| Formula | Case | Method | Remark | Result |
|---|---|---|---|---|
| substrate-free HfO2 film with a thickness of 8 cation layers, cut parallel to the (011) plane of the polar Pca21 crystal | unpassivated film, in-plane lattice biaxially strained by -3%, c is the polar axis | r²SCAN on r²SCAN+rVV10 geometries | not checked against measurements | E_rel of the parent bulk at equal strain (ref. unstrained bulk m-phase, P21/c) 153.5 meV per cation |
| gas-phase dissociative ionization e⁻ + HfH(NMe2)3 → Hf(NMe2)3 + H⁺ + 2 e⁻ | - | ωB97M-V//ωB97X-D3(BJ) | not checked against measurements | thermochemical reaction threshold ΔE(0 K) 17.09 eV |
| pristine (100) surface of TiN | reaction Ru(PhEt)(Et-chd) → Ru(PhEt)* + Et-chd* (Ru(PhEt)(Et-chd) = (1-ethyl-1,4-cyclohexadiene)(ethylbenzene)ruthenium) at a full inhibitor layer of acetic acid (bound by AcOH → C2H3O2* + ½ H2; 5.6 per nm²), less one molecule per cell,, simulation cell cross-section 1.78 nm² | r²SCAN+rVV10 | not checked against measurements; a spectator ligand has slipped on or left its metal; from a constrained structure, not a true saddle | TS energy relative to separated reactants 2.05 eV; activation barrier from the adsorbed state 3.20 eV; ΔE_TS, inhibited minus uninhibited surface, each at its best site 1.95 eV |
| β-Si3N4(0001) functionalized with NH2 at 6.0/nm² and NH at 6.0/nm² | band of the N-H stretch of hydrogen-bonded NH bonded to two Si (the higher in wavenumber of 2 such; one mode per cell) at the reacting site after the step N-H* + SiH2I2 → N-SiH2I* + HI, supercell cross-section 1.5 nm² | r²SCAN+rVV10 | not checked against measurements; the product may have lower forms | absolute IR intensity A per cell (E-field perpendicular to the surface) 20 km/mol |